orthorhombic Zn2AlIr6Nb3Ca3 [F222]; MACE-MPA-0 (machine-learned potential); bulk elastic modulus: 105 GPa
Ti5RhCo4 [P4/mmm]; SevenNet-l3i5 (machine-learned potential); bulk elastic modulus: 172 GPa
cubic NpO [Fm-3m]; SevenNet-l3i5 (machine-learned potential); bulk elastic modulus: 174 GPa
Pt5Ga3 [Pbam]; PET-OMat-S (machine-learned potential); bulk elastic modulus: 180 GPa
orthorhombic Cu2LiCsBr4 [I222]; MACE-MPA-0+D3(BJ) (machine-learned potential); bulk elastic modulus: 12 GPa
rhombohedral CdRbK3P2 [R3m]; PET-OMat-S (machine-learned potential); bulk elastic modulus: 15 GPa
orthorhombic SrBa2Cl6 [Immm]; GGA-PBEsol; bulk elastic modulus: 35 GPa
Ta2MoS5Se [Cm]; r2SCAN+D3(BJ); bulk elastic modulus: 55 GPa
tetragonal VHf2Ge2 [P4/mbm]; GGA-PBEsol; bulk elastic modulus: 158 GPa
hexagonal Sn3Pd2RhY3 [P-62m]; PET-OMat-S (machine-learned potential); bulk elastic modulus: 96 GPa
orthorhombic Mo2VNb3Si2 [Pmm2]; PET-OMat-S (machine-learned potential); bulk elastic modulus: 190 GPa
Zr2Nb2BiSb [Cmcm]; r²SCAN; bulk elastic modulus: 123 GPa
monoclinic RhRu3La2Si2P2 [C2]; MACE-MPA-0 (machine-learned potential); bulk elastic modulus: 130 GPa
tetragonal MnMoNbTa [P4mm]; GGA-PBEsol; bulk elastic modulus: 239 GPa
Sr2SeI2 [C2/m]; PET-OMAD-S+D3(BJ) (machine-learned potential); bulk elastic modulus: 25 GPa
monoclinic Mg6STeSe4 [C2/m]; HSE; bulk elastic modulus: 65 GPa